Simulation summary

When isolated Sc atom on a suspended pristine GaSe monolayer is calculated with rev-vdW-DF2 on r2SCAN+rVV10 geometries (remark: the same calculation in r2SCAN+rVV10 missed its lab check; may not be converged), the transition-state energy for penetration relative to the free atom is -1.65 eV. When ruthenium in an interstitial position in Si (net spin 1 μB at charge +1 and 2 μB at charge 0) is calculated with HISS (remark: this method missed its lab check), the (+/0) CTL above the VBM is 0.20 eV and the (+/0) CTL below the CBM is 1.23 eV. Experimentally, Si (Fd-3m) has a defect level above the valence band of 0.26 eV (for Ru, donor, probably interstitial, activation energy) and a defect level above the valence band of 0.26 eV (for Ru, donor, interstitial (uncertain)). When vanadium at the silicon position in RhSi in Pnma (rich limits set by the pure elements or spontaneous vacancies, ignoring other compounds) is calculated with optB86b-vdW on r2SCAN geometries (remark: not checked against measurements), the solution energy of V under Rh-rich conditions, relative to bulk V is 0.51 eV and the solution energy of V under Si-rich conditions, relative to bulk V is 2.08 eV. When a Zn atom (neighbours O at 1.98, 1.99 and 2.04 Å; H at 1.72 Å; nearest metal Zn at 2.95 Å; 1.72 Å from the defect) at an O vacancy holding one H (charge 0; as H on metal; the missing O was bonded to 1 In, 1 Ga and 2 Zn; nearest metals Ga at 1.6 Å, In at 2.0 Å, Zn at 2.6 Å, Zn at 2.7 Å and Zn at 2.7 Å) in amorphous 5:1:6 indium-gallium-zinc oxide is calculated with r²SCAN (remark: not checked against measurements; a learned potential made the glass; it may ionize in a larger cell; the isotropic part lacks core polarization; this form is never the stable one in HSE06), the ⁶⁷Zn isotropic hyperfine parameter A_iso is 31.8 MHz, the smallest-magnitude principal value of the ⁶⁷Zn hyperfine tensor is 29.2 MHz, the intermediate-magnitude principal component of the zinc-67 hyperfine interaction is 29.5 MHz and the largest-magnitude principal component of the zinc-67 hyperfine interaction is 36.6 MHz. When an O atom (bonded to 1 In and 4 Zn at 2.02 to 2.28 Å) in amorphous In-Zn-O with In:Zn = 1:5 (defect-free, quenched sample 5) is calculated with LAK on r2SCAN geometries (remark: such values missed their lab check; a learned potential made the glass; the sign means little, as η is near 1), the C_Q(¹⁷O) is -1.52 MHz. When an O atom (bonded to 3 In and 1 Ga; 3.52 Å from the defect) at an O vacancy holding one H (charge -1; as H on metal; the missing O was bonded to 1 In and 2 Ga; nearest metals In at 1.8 Å, Ga at 1.8 Å, Ga at 2.4 Å, Zn at 2.8 Å and In at 2.9 Å) in amorphous 2:3:1 indium-gallium-zinc oxide is calculated with r²SCAN (remark: such values missed their lab check; a learned potential made the glass; metals trap two of the electrons, and in HSE06 such forms are almost never as stable as charge +1), the C_Q(¹⁷O) is 2.69 MHz and the quadrupolar asymmetry parameter ηQ is 0.79. We ran ωB97X-D3(BJ) on the gas-phase protonolysis TS for AlH(CH₃)₂ + CH₃SH → AlH(CH₃S)(CH₃) + CH₄ (singlet path) and found that its Al···C separation in the bond undergoing cleavage is 2.10 Å, its MBO(Al–C) for the breaking bond is 0.70, its H···S separation in the bond undergoing cleavage is 1.58 Å, its MBO(H–S) for the breaking bond is 0.53, its d(Al–S) of the forming bond is 2.37 Å and its Al–S Mayer bond order (forming bond) is 0.62. When the reaction CCHCHCHCHC* → 2 CHCHC* on Si/Ti-terminated C54-TiSi2(131) (axes a < b < c) is calculated with harmonic transition-state theory on rev-vdW-DF2 (remark: this method missed its lab check on barriers), the decadic logarithm of the forward rate coefficient in s⁻¹ at 200 °C is 2.0, the decadic logarithm of the forward rate coefficient in s⁻¹ at 300 °C is 4.0, the decadic logarithm of the forward rate coefficient in s⁻¹ at 400 °C is 5.4 and the log10 of the site-normalized backward rate constant in s⁻¹ at unit coverages, 300 °C is 1.2. When the reaction TiCpCl2* → TiCpCl* + Cl* on Si/Ti-terminated Ti5Si3(0001) is calculated with RPBE//rev-vdW-DF2 (remark: this method puts whole depositions too far uphill; the program warned about an electronic state; an adsorbate's ring lies on the surface, and has nearly left its metal), the ΔE of reaction with adsorbates at infinite separation is -0.51 eV. When AlMe2(OPri) on bare Al(111) (coverage 0.91 per nm², intact) is calculated with rev-vdW-DF2 (remark: the same calculation in r2SCAN+rVV10 missed its lab check; counts from the monomer, though the vapour can be largely dimers), the energy of adsorption, negative when adsorption is favorable is -1.54 eV. We ran PBEsol on HSE06 geometries on rhodium at the zirconium position in m-ZrO₂ (charge +1, spin 1, about C1 symmetry, nucleus: Zr with 7 O at 2.03 to 2.32 Å, 3.45 Å from the atom with the most spin) (remark: hardly checked against measurements for such a metal; the isotropic part lacks core polarization) and found that its ⁹¹Zr anisotropic hyperfine coupling constant b (A∥ = a + 2b) is -1.00 MHz. When the reaction Ir(MeCp)(cod)* + O* → Ir(cyclo[CCH2CH2CHCHCH2CH2CH])(MeCp)* + OH* on Ir(111) precovered with 5.0 O per nm² (1.61 nm² cell, cod: 1,5-cyclooctadiene) is calculated with rev-vdW-DF2, the r(C···H) of the scissile bond in the transition structure is 1.47 Å, the dTS(H-O), forming bond is 1.42 Å, the ν‡ (magnitude of the imaginary frequency, fixed slab) is 1180 cm-1, the total net Bader charge of the adsorbed species in the TS geometry is -0.18 e and the E_ZPE(TS) − E_ZPE(IS) is -0.18 eV. We ran PBEsol on rescaled RPBE geometries on bromine in an interstitial position in Co in Fm-3m (ferromagnetic, under 1 bar of Br2, if no compound forms) (remark: not checked against measurements; the small cell strains the interstitial, raising its energy) and found that its log₁₀ ceq (dissolved Br atoms per host atom, T = 100 °C) is -81.9, its log₁₀ ceq (dissolved Br atoms per host atom, T = 400 °C) is -47.1 and its log₁₀ ceq (dissolved Br atoms per host atom, T = 800 °C) is -30.7. When iron in an interstitial position in ZrHfO₄ in P2₁ (an ordered alloy) is calculated with r²SCAN (remark: this charge state isn't settled), the Q_Bader(Fe), q = +2 is 1.16 e and the Q_Bader(Fe), q = 0 is 0.62 e. We ran r2SCAN+rVV10 on the band of the Hf-O stretch of O bonded to Hf and two In (one mode per cell) at the reacting site after the step HfCl4 → HfCl3* + Cl* on bixbyite In₂O₃(111), clean surface (1.8 nm² cell) (remark: such values missed their lab check in r2SCAN+rVV10; the product may have lower forms) and found that its harmonic frequency is 590 cm-1. We ran rev-vdW-DF2 on outward diffusion of nitrogen at the Mo/Si-terminated tetragonal MoSi₂(110) surface (the most weakly bound atom of an adsorbed layer of 9.3 N atoms/nm² (5 per cell), with the others left on the surface, from its most stable site up to 2.15 Å deep to that on the surface) (remark: not checked against measurements; the layer reconstructs the surface, and other reconstructions may be lower; a whole plane shifted sideways, so it may depend on the slab's size) and found that its Ea (overall, without ZPE) is 1.78 eV, its ΔZPE‡ is -0.03 eV and its prefactor of the rate constant at 300 °C is 8.9e+12 s⁻¹.